First-principles data

formula; space group; system; functional; result
Nb; Pm-3m; no spin; DFT (r2SCAN); formation energy per atom 0.06 eV atom⁻¹
CdHgMg₂S₄; I-42m, tetragonal; -; r2SCAN+rVV10; "elongation of the Wulff shape 1; flatness of the Wulff polyhedron 1.02; proportion of the equilibrium particle surface occupied by the dominant facet type 67 %; Wulff-shape surface energy Σγ_hkl A_hkl/ΣA_hkl 0.619 J/m^2; nanoparticle formation energy (size 5 nm) -0.940 eV atom⁻¹; ECS sphericity 0.91"
fcc La (100) surface; -; -; the study of adsorption in BEEF-vdW (on RPBE's structures); "Bayesian error estimate σ for the adsorption energy of hydrogen (BEEF-vdW) 0.12 eV; BEEF-vdW ensemble standard deviation of the CO adsorption energy 0.37 eV; BEEF-vdW ensemble uncertainty in the adsorption energy difference between H and CO 0.34 eV"
CaGeSe₂; R-3m, rhombohedral; -; r2SCAN+rVV10; calculated minimum vertical gap between the valence and conduction bands 1.62 eV
La₃O₆Sc; P2₁/c, monoclinic; -; hybrid DFT (HSE06); calculated minimum vertical gap between the valence and conduction bands 5.92 eV
Ag₂GaInSe₄; I-4, tetragonal; -; the study of doping limits (r2SCAN+rVV10, against HSE06's band edges); "EC − EF at the n-type doping limit 0.12 eV; p-type dopability limit above the valence band edge -0.01 eV"
MnRu₅Sc₆; Immm, orthorhombic; -; DFT (r2SCAN); "maximum magnetic moment on an individual atom 3.89 μB; saturation magnetization 0.00 T; absolute spin polarisation at the Fermi level 0.00 %; magnetic energy difference ΔE = E_other − EFM (lowest-energy other order) -39 meV per magnetic atom"
PbMg8Cd3S12; P1; -; G0W0@r2SCAN, before the exciton; calculated G0W0 band gap without excitonic effects 3.28 eV